{"formula": "PuYCsBr6", "sg": "P-31c", "xc": "r2SCAN+rVV10", "mean atomic volume [Å³/atom]": 41.0}
{"formula": "Rb4Ca3H10", "sg": "I4/mmm", "xc": "r²SCAN", "shortest Ca–H distance [Å]": 2.25, "shortest Rb–H distance [Å]": 2.90}
{"formula": "HfSr2Te4", "sg": "Pbam", "xc": "r2SCAN + SOC", "E_g (r2SCAN+SOC) [eV]": 0.50}
{"formula": "RhScPr2O6", "sg": "P2_1/c", "xc": "r2SCAN shifted to the HSE06 gap", "remark": "4f levels left out", "E_onset (direct absorption, α = 1/μm) [eV]": 3.85, "computed onset–gap separation (E_onset − E_gap) [eV]": 0.24, "E_onset (direct absorption, α = 10/μm) [eV]": 4.37, "direct absorption coefficient at 589 nm [per μm]": 0.00, "ideal PCE at 0.5 μm absorber thickness (direct transitions only) [%]": 0.2}
{"formula": "Pd13Rh2", "sg": "P-1", "xc": "r²SCAN", "mean atomic volume [Å³/atom]": 14.9}
{"formula": "AgCaBaF7", "sg": "P2_1/c", "xc": "r²SCAN", "linear pressure coefficient of E_g [meV/GPa]": -7.5, "computed ∂E_g/∂(ln V) [eV]": 0.37, "computed logarithmic volume derivative of the minimum direct bandgap [eV]": 0.32, "d ln μ/d ln V of the magnetic moment μ": 0.08, "hydrostatic bulk modulus [GPa]": 50.1}
{"formula": "Pt9Ca3SiB2", "sg": "P-3m1", "xc": "r²SCAN", "occupation n_5d per Pt atom": 9.1, "platinum 5d band centre (filled states only, Fermi level at zero) [eV]": -3.31, "occupation n_3p per Si atom": 3.0, "silicon 3p band centre (filled states only, Fermi level at zero) [eV]": -4.34, "occupation n_2p per B atom": 2.7, "boron 2p band centre (filled states only, Fermi level at zero) [eV]": -5.11}
{"formula": "AgTi2HfN", "sg": "P4/mmm", "xc": "r²SCAN", "real dielectric function ε_1(633 nm)": 3.6, "Im(ε) at 633 nm": 20}
{"formula": "Tl2ThI2Br4", "sg": "C2/m", "xc": "r2SCAN+rVV10", "occupation n_5p per I atom": 5.2, "occupied I 5p band centre relative to the VBM [eV]": -0.82, "occupation n_4p per Br atom": 5.3, "occupied Br 4p band centre relative to the VBM [eV]": -1.63}
{"formula": "EuLaBr4", "sg": "C2/c", "xc": "r2SCAN+rVV10", "main component V_zz of the EFG tensor at La [×10²¹ V/m²]": -8.03, "(V_xx − V_yy)/V_zz at the La site": 0.54, "La quadrupolar coupling constant C_Q (absolute value) [MHz]": 40.0, "highest La NQR frequency [MHz]": 8.32, "main component V_zz of the EFG tensor at Eu [×10²¹ V/m²]": 4.09, "(V_xx − V_yy)/V_zz at the Eu site": 0.85}
{"formula": "In2AgCa6", "sg": "P4_2/mnm", "xc": "r²SCAN", "Im ε_inter at ħω = 0.5 eV": 59, "Im ε_inter at ħω = 0.75 eV": 53, "Im ε_inter at ħω = 1 eV": 56, "Im ε_inter at ħω = 1.25 eV": 35, "Im ε_inter at ħω = 1.5 eV": 25, "Im ε_inter at ħω = 2 eV": 12}
{"formula": "zirconium ditelluride (ZrTe2)", "sg": "C2/m", "xc": "r2SCAN+rVV10", "reflectance at 450 nm [%]": 44, "reflectance at 550 nm [%]": 44, "reflectance at 633 nm [%]": 40, "reflectance at 650 nm [%]": 39}
{"formula": "SnAuAg2Te4", "sg": "I-42m", "xc": "r2SCAN+rVV10", "reflectance at 450 nm [%]": 28, "reflectance at 550 nm [%]": 21, "reflectance at 633 nm [%]": 25, "reflectance at 650 nm [%]": 26}
{"formula": "Pu2C3-type gadolinium sesquicarbide", "xc": "r²SCAN", "occupation n_5d per Gd atom": 2.0, "gadolinium 5d band centre (filled states only, Fermi level at zero) [eV]": -3.38, "occupation n_4f per Gd atom": 7.0, "gadolinium 4f band centre (filled states only, Fermi level at zero) [eV]": -5.11, "occupation n_2p per C atom": 3.1, "carbon 2p band centre (filled states only, Fermi level at zero) [eV]": -4.87}
{"formula": "Sc2SbS", "sg": "R-3m", "xc": "r²SCAN", "main component V_zz of the EFG tensor at Sc [×10²¹ V/m²]": 0.00, "main component V_zz of the EFG tensor at Sb [×10²¹ V/m²]": -1.86, "(V_xx − V_yy)/V_zz at the Sb site": 0.00, "Sb quadrupolar coupling constant C_Q (absolute value) [MHz]": 24.4, "highest Sb NQR frequency [MHz]": 7.32, "main component V_zz of the EFG tensor at S [×10²¹ V/m²]": -1.74}
{"formula": "Ti2HfCaO7", "sg": "P-1", "xc": "r²SCAN", "electron effective mass [m_e]": 7.80}